Calculated properties

MgCd$_4$Se$_4$S in P1; PBEsol+D3(BJ); effective mass of electrons 0.11 m₀